Computed values

PdSBrCl in P-1, #2 | the Bethe-Salpeter equation (on r2SCAN's bands) | first bright exciton's total oscillator strength 0.22 per nm³ | singlet–triplet exchange splitting of the lowest exciton 284.4 meV | oscillator strength of the first bright exciton along its strongest polarization direction 0.7 per nm³ | S$_{1}$ exciton binding energy (BSE) 0.620 eV | splitting between the lowest singlet and the lowest bright exciton 262 meV
Cs$_{3}$NbS$_{4}$ in I-43m, #217 | the Bethe-Salpeter equation (on r2SCAN's bands) | first bright exciton's total oscillator strength 0.87 per nm³ | singlet–triplet exchange splitting of the lowest exciton 279.0 meV | oscillator strength of the first bright exciton along its strongest polarization direction 0.9 per nm³ | S$_{1}$ exciton binding energy (BSE) 1.329 eV | splitting between the lowest singlet and the lowest bright exciton 217 meV | splitting between the lowest singlet and the first non-dark singlet 217 meV
NaPbCl$_{3}$ in R-3, #148 | the Bethe-Salpeter equation (on r2SCAN's bands) | first bright exciton's total oscillator strength 0.46 per nm³ | singlet–triplet exchange splitting of the lowest exciton 283.3 meV | S$_{1}$ exciton binding energy (BSE) 0.992 eV | splitting between the lowest singlet and the lowest bright exciton 320 meV
RbSb$_{2}$(PO$_{4}$)(SO$_{4}$)$_{2}$ in P-1, #2 | the Bethe-Salpeter equation (on r2SCAN's bands) | first bright exciton's total oscillator strength 2.26 per nm³ | singlet–triplet exchange splitting of the lowest exciton 743.7 meV | oscillator strength of the first bright exciton along its strongest polarization direction 6.8 per nm³ | S$_{1}$ exciton binding energy (BSE) 1.044 eV | splitting between the lowest singlet and the lowest bright exciton 15 meV | splitting between the lowest singlet and the first non-dark singlet 15 meV
K$_{2}$Mg$_{2}$O$_{3}$ in P2$_{1}$/c, #14 | the Bethe-Salpeter equation (on r2SCAN's bands) | first bright exciton's total oscillator strength 0.16 per nm³ | singlet–triplet exchange splitting of the lowest exciton 97.5 meV | oscillator strength of the first bright exciton along its strongest polarization direction 0.5 per nm³ | S$_{1}$ exciton binding energy (BSE) 0.711 eV | splitting between the lowest singlet and the lowest bright exciton 0.000 meV | splitting between the lowest singlet and the first non-dark singlet 0.000 meV
K$_{2}$(NH$_{3}$)H$_{2}$ in Cm, #8 | the Bethe-Salpeter equation (on r2SCAN's bands) | first bright exciton's total oscillator strength 1.99 per nm³ | singlet–triplet exchange splitting of the lowest exciton 647.9 meV | oscillator strength of the first bright exciton along its strongest polarization direction 6.0 per nm³ | S$_{1}$ exciton binding energy (BSE) 1.409 eV | splitting between the lowest singlet and the lowest bright exciton 0.000 meV | splitting between the lowest singlet and the first non-dark singlet 0.000 meV
AsSeCl in P2$_{1}$/c, #14 | the Bethe-Salpeter equation (on r2SCAN's bands) | first bright exciton's total oscillator strength 0.22 per nm³ | singlet–triplet exchange splitting of the lowest exciton 186.2 meV | oscillator strength of the first bright exciton along its strongest polarization direction 0.7 per nm³ | S$_{1}$ exciton binding energy (BSE) 0.406 eV | splitting between the lowest singlet and the lowest bright exciton 0.000 meV
rubidium chromate in Pnma, #62 | the Bethe-Salpeter equation (on r2SCAN's bands) | first bright exciton's total oscillator strength 0.10 per nm³ | singlet–triplet exchange splitting of the lowest exciton 438.8 meV | oscillator strength of the first bright exciton along its strongest polarization direction 0.3 per nm³ | S$_{1}$ exciton binding energy (BSE) 3.162 eV | splitting between the lowest singlet and the lowest bright exciton 468 meV | splitting between the lowest singlet and the first non-dark singlet 447 meV
B$_{4}$COCl$_{6}$ in R3m, #160 | the Bethe-Salpeter equation (on r2SCAN's bands) | first bright exciton's total oscillator strength 0.15 per nm³ | singlet–triplet exchange splitting of the lowest exciton 295.6 meV | S$_{1}$ exciton binding energy (BSE) 2.461 eV | splitting between the lowest singlet and the lowest bright exciton 160 meV
RbTlPb2F6 in Amm2 | the Bethe-Salpeter equation (on r2SCAN's bands) | first bright exciton's total oscillator strength 1.92 per nm³ | singlet–triplet exchange splitting of the lowest exciton 452.9 meV | S$_{1}$ exciton binding energy (BSE) 0.837 eV
HgSeO2F in P21/c | the Bethe-Salpeter equation (on r2SCAN's bands) | first bright exciton's total oscillator strength 4.12 per nm³ | singlet–triplet exchange splitting of the lowest exciton 555.0 meV | oscillator strength of the first bright exciton along its strongest polarization direction 12.4 per nm³ | S$_{1}$ exciton binding energy (BSE) 0.777 eV | splitting between the lowest singlet and the lowest bright exciton 0.000 meV
antiferroelectric sodium cyanide in Pmmn, #59 | the Bethe-Salpeter equation (on r2SCAN's bands) | first bright exciton's total oscillator strength 1.12 per nm³ | singlet–triplet exchange splitting of the lowest exciton 1334.1 meV | S$_{1}$ exciton binding energy (BSE) 3.078 eV | splitting between the lowest singlet and the lowest bright exciton 0.000 meV
Sr$_{2}$Ca$_{4}$N$_{3}$Cl$_{3}$ in P-3m1, #164 | the Bethe-Salpeter equation (on r2SCAN's bands) | first bright exciton's total oscillator strength 0.64 per nm³ | singlet–triplet exchange splitting of the lowest exciton 37.4 meV | oscillator strength of the first bright exciton along its strongest polarization direction 1.0 per nm³ | S$_{1}$ exciton binding energy (BSE) 0.587 eV | energy spacing from the lowest singlet (S$_{1}$) to the first bright excitonic state 38 meV | splitting between the lowest singlet and the first non-dark singlet 38 meV
metaarsenous acid in Pca2$_{1}$, #29 | the Bethe-Salpeter equation (on r2SCAN's bands) | first bright exciton's total oscillator strength 3.48 per nm³ | singlet–triplet exchange splitting of the lowest exciton 682.8 meV | oscillator strength of the first bright exciton along its strongest polarization direction 10.4 per nm³ | S$_{1}$ exciton binding energy (BSE) 0.945 eV | splitting between the lowest singlet and the lowest bright exciton 0.000 meV | splitting between the lowest singlet and the first non-dark singlet 0.000 meV
RbNbWO$_{6}$ in Imma, #74 | the Bethe-Salpeter equation (on r2SCAN's bands) | first bright exciton's total oscillator strength 0.63 per nm³ | singlet–triplet exchange splitting of the lowest exciton 105.3 meV | oscillator strength of the first bright exciton along its strongest polarization direction 1.9 per nm³ | S$_{1}$ exciton binding energy (BSE) 0.724 eV | splitting between the lowest singlet and the lowest bright exciton 297 meV | splitting between the lowest singlet and the first non-dark singlet 206 meV
KH$_{2}$SI in Pmma, #51 | the Bethe-Salpeter equation (on r2SCAN's bands) | first bright exciton's total oscillator strength 5.64 per nm³ | singlet–triplet exchange splitting of the lowest exciton 560.7 meV | S$_{1}$ exciton binding energy (BSE) 1.885 eV | splitting between the lowest singlet and the lowest bright exciton 926 meV
Cs$_{2}$TlYBr$_{6}$ in Fm-3m, #225 | the Bethe-Salpeter equation (on r2SCAN's bands) | first bright exciton's total oscillator strength 0.32 per nm³ | singlet–triplet exchange splitting of the lowest exciton 329.1 meV | S$_{1}$ exciton binding energy (BSE) 0.634 eV | splitting between the lowest singlet and the lowest bright exciton 0.000 meV
Rb(AsF3)(BF4) in P-1 | the Bethe-Salpeter equation (on r2SCAN's bands) | first bright exciton's total oscillator strength 1.55 per nm³ | singlet–triplet exchange splitting of the lowest exciton 1826.2 meV | oscillator strength of the first bright exciton along its strongest polarization direction 4.7 per nm³ | S$_{1}$ exciton binding energy (BSE) 2.643 eV | splitting between the lowest singlet and the lowest bright exciton 0.000 meV | splitting between the lowest singlet and the first non-dark singlet 0.000 meV
Hf(SO$_{4}$)$_{2}$·4H$_{2}$O in Fddd, #70 | the Bethe-Salpeter equation (on r2SCAN's bands) | first bright exciton's total oscillator strength 0.18 per nm³ | singlet–triplet exchange splitting of the lowest exciton 122.2 meV | oscillator strength of the first bright exciton along its strongest polarization direction 0.5 per nm³ | S$_{1}$ exciton binding energy (BSE) 1.613 eV | splitting between the lowest singlet and the lowest bright exciton 337 meV | splitting between the lowest singlet and the first non-dark singlet 0.000 meV
KZnBH4Cl2 in P21/m, no. 11 | the Bethe-Salpeter equation (on r2SCAN's bands) | first bright exciton's total oscillator strength 2.10 per nm³ | singlet–triplet exchange splitting of the lowest exciton 329.0 meV | oscillator strength of the first bright exciton along its strongest polarization direction 6.3 per nm³ | S$_{1}$ exciton binding energy (BSE) 1.397 eV | splitting between the lowest singlet and the lowest bright exciton 0.000 meV
silver cyanide in R3m, #160 | the Bethe-Salpeter equation (on r2SCAN's bands) | first bright exciton's total oscillator strength 5.00 per nm³ | singlet–triplet exchange splitting of the lowest exciton 290.8 meV | S$_{1}$ exciton binding energy (BSE) 0.771 eV | splitting between the lowest singlet and the lowest bright exciton 0.000 meV
Li$_{2}$TeCl$_{6}$ in P-31m, #162 | the Bethe-Salpeter equation (on r2SCAN's bands) | first bright exciton's total oscillator strength 0.36 per nm³ | singlet–triplet exchange splitting of the lowest exciton 1102.9 meV | oscillator strength of the first bright exciton along its strongest polarization direction 1.1 per nm³ | S$_{1}$ exciton binding energy (BSE) 0.846 eV | splitting between the lowest singlet and the lowest bright exciton 0.000 meV
KAgV$_{2}$O$_{6}$ in C2/c, #15 | the Bethe-Salpeter equation (on r2SCAN's bands) | first bright exciton's total oscillator strength 0.17 per nm³ | singlet–triplet exchange splitting of the lowest exciton 120.3 meV | oscillator strength of the first bright exciton along its strongest polarization direction 0.5 per nm³ | S$_{1}$ exciton binding energy (BSE) 0.855 eV | splitting between the lowest singlet and the lowest bright exciton 0.000 meV | splitting between the lowest singlet and the first non-dark singlet 0.000 meV
Sr(HF)$_{2}$(HF$_{2}$)F in Cmce, #64 | the Bethe-Salpeter equation (on r2SCAN's bands) | first bright exciton's total oscillator strength 0.91 per nm³ | singlet–triplet exchange splitting of the lowest exciton 139.2 meV | oscillator strength of the first bright exciton along its strongest polarization direction 2.7 per nm³ | S$_{1}$ exciton binding energy (BSE) 2.162 eV | splitting between the lowest singlet and the lowest bright exciton 603 meV | splitting between the lowest singlet and the first non-dark singlet 603 meV
rock-salt cesium hydride | the Bethe-Salpeter equation (on r2SCAN's bands) | first bright exciton's total oscillator strength 3.03 per nm³ | oscillator strength of the first bright exciton along its strongest polarization direction 3.0 per nm³ | S$_{1}$ exciton binding energy (BSE) 0.593 eV | splitting between the lowest singlet and the lowest bright exciton 0.000 meV
Cs$_{3}$H(SH)$_{2}$ in C2/m, #12 | the Bethe-Salpeter equation (on r2SCAN's bands) | first bright exciton's total oscillator strength 0.23 per nm³ | singlet–triplet exchange splitting of the lowest exciton 273.0 meV | oscillator strength of the first bright exciton along its strongest polarization direction 0.7 per nm³ | S$_{1}$ exciton binding energy (BSE) 0.564 eV | splitting between the lowest singlet and the lowest bright exciton 117 meV | splitting between the lowest singlet and the first non-dark singlet 117 meV
SnGeF$_{4}$ in P2$_{1}$, #4 | the Bethe-Salpeter equation (on r2SCAN's bands) | first bright exciton's total oscillator strength 2.87 per nm³ | singlet–triplet exchange splitting of the lowest exciton 989.5 meV | oscillator strength of the first bright exciton along its strongest polarization direction 8.6 per nm³ | S$_{1}$ exciton binding energy (BSE) 1.048 eV | splitting between the lowest singlet and the lowest bright exciton 0.000 meV
magnesium selenate in Cmcm, #63 | the Bethe-Salpeter equation (on r2SCAN's bands) | first bright exciton's total oscillator strength 0.12 per nm³ | singlet–triplet exchange splitting of the lowest exciton 489.7 meV | oscillator strength of the first bright exciton along its strongest polarization direction 0.4 per nm³ | S$_{1}$ exciton binding energy (BSE) 1.429 eV | splitting between the lowest singlet and the lowest bright exciton 73 meV
RbKO in R-3m, #166 | the Bethe-Salpeter equation (on r2SCAN's bands) | first bright exciton's total oscillator strength 1.53 per nm³ | oscillator strength of the first bright exciton along its strongest polarization direction 2.3 per nm³ | S$_{1}$ exciton binding energy (BSE) 0.604 eV | splitting between the lowest singlet and the lowest bright exciton 266 meV | splitting between the lowest singlet and the first non-dark singlet 266 meV
K$_{2}$NaScO$_{3}$ in Cmme, #67 | the Bethe-Salpeter equation (on r2SCAN's bands) | first bright exciton's total oscillator strength 0.55 per nm³ | singlet–triplet exchange splitting of the lowest exciton 108.7 meV | oscillator strength of the first bright exciton along its strongest polarization direction 1.7 per nm³ | S$_{1}$ exciton binding energy (BSE) 0.784 eV | splitting between the lowest singlet and the lowest bright exciton 97 meV | splitting between the lowest singlet and the first non-dark singlet 97 meV